DFT results

## wurtzite AlN (space group #186), silicon-vacancy pair (SiAl–VN), charge -1, spin 1/2, about Cs symmetry, nucleus: Al with 4 N at 1.86 to 1.90 Å, 5.24 Å from the atom with the most spin, mean of 2 alike
PBEsol on HSE06 geometries results
quadrupole coupling constant CQ(²⁷Al): -2.30 MHz
spin-up minus spin-down electron count in the atom's Voronoi cell: 0.011 electrons

## alpha-Al2O3 (space group R-3c), Mn on Al's site, charge 0, spin 2, about C1 symmetry, nucleus: Al with 6 O at 1.85 to 1.97 Å, 2.81 Å from the atom with the most spin
r2SCAN on HSE06 geometries results
remark: the sign means little, as η is near 1
quadrupole coupling constant CQ(²⁷Al): 1.72 MHz